compound; case; theory; remark; result
Ga substituting for Nb in amorphous Ni60Nb40; mean value over the sites sampled; RPBE on r2SCAN geometries; "not checked against measurements; a learned potential made the glass; only 1 site gave a value; sites were chosen for an easy hop of the host's atom"; "defect-pair binding energy with a neighbouring V_Nb (positive: attractive, negative: repulsive) -0.11 eV; jump barrier into an adjacent niobium vacancy 0.27 eV"
Zn substituting for Nb in amorphous NbN; mean value over the sites sampled; PBEsol on r2SCAN geometries; "not checked against measurements; a learned potential made the glass; only 1 site gave a value; sites were chosen for an easy hop of the host's atom"; "defect-pair binding energy with a neighbouring V_Nb (positive: attractive, negative: repulsive) 0.04 eV; jump barrier into an adjacent niobium vacancy 0.12 eV; Ea(vacancy hop) − Ea(Nb self-hop), from barrier difference minus vacancy binding -2.02 eV"